Formula, Symmetry, Case, observed, Functional, Remark, Calculated energy band gap [eV]
ordered In0.4Al0.6P0.8Sb0.2, No. 160, "(11-20) facet, 6.1 Å thick film", -, sX-LDA, -, 0.54
CsAsF4, No. 5, "(100) facet, 15.2 Å thick film", -, PBEsol, -, 4.68
Sc2TiZn3, No. 123, "(101) facet, 12.3 Å thick film", -, PBEsol, -, 0.00
lanarkite (Pb2SO5), -, -, -, HSE06, -, 4.30
Ag3In2Sn2, No. 12, "(001) facet, 9.6 Å thick film", -, HSE06, -, 0.00
TiO2(B), C2/m, -, "band gap = 3.0 eV (TiO2 (B), n-type)", HSE06, -, 4.44
MgCu2Zn4, No. 166, -, -, HSE06, -, 0.00
CaLa4Au5, -, "(110) film, about 10 Å thick ({110} on the underlying cubic axes), with Li for the outermost Ca", -, PBEsol, -, 0.00
BaBi2O4, No. 166, -, -, r2SCAN+rVV10, -, 2.62
URhIn, No. 189, -, -, HSE06, -, 0.00
IrRh3, No. 47, -, -, HSE06, -, 0.00
NaGeP, No. 186, "(11-20) facet, 9.0 Å thick film", -, PBEsol, -, 0.38
TaSn, No. 198, "(001) facet, 5.4 Å thick film", -, r2SCAN, -, 0.00
HfPd2Sn, -, "(110) film, about 9 Å thick, with Mg for the outermost Hf", -, HSE06, -, 0.00
SrZn2InGa, No. 44, "(010) facet, 8.7 Å thick film", -, HSE06, -, 0.00
SrPb2F6, No. 71, -, -, mBEEF, -, 5.08
Sc2RuPd, No. 123, "(110) facet, 6.8 Å thick film", -, HSE06, -, 0.00
Ba2Pt4InSn, No. 164, "(10-10) facet, 12.0 Å thick film", -, HSE06, -, 0.00
LaPdGeP, No. 129, "(100) facet, 12.5 Å thick film", -, HSE06, -, 0.00
Li2SrAsH, No. 63, -, -, HISS, -, 2.12
Ta2Mo, P-3m1, -, -, HSE06, -, 0.00
Nb4InC2P, No. 187, "(11-20) facet, 4.8 Å thick film", -, HSE06, -, 0.00
BaCaPt, No. 129, "(100) facet, 11.8 Å thick film", -, HSE03, -, 0.00
RuAl6Si2, No. 189, "(10-10) facet, 11.7 Å thick film", -, HSE06, -, 0.00
Sc3As2, No. 62, "(010) facet, 7.7 Å thick film", -, r2SCAN+D3(BJ), -, 0.00
FeCo2Pt, No. 119, "(100) facet, 5.4 Å thick film", -, BEEF-vdW, -, 0.00
LaCoPdP2, No. 129, "(110) facet, 4.1 Å thick film", -, HSE06, doubtful, 0.20
Zr3RhPd2Al3, No. 189, "(10-10) facet, 6.2 Å thick film", -, HSE06, -, 0.00
TaSn2, No. 181, -, -, PBEsol, -, 0.00
Ca4Mg, No. 114, "(001) facet, 11.5 Å thick film", -, HSE06, -, 0.00
Pd2AgZn6, P-62m, -, -, HISS, -, 0.00
Mo3VTe2Se6, No. 6, -, -, r2SCAN, -, 0.00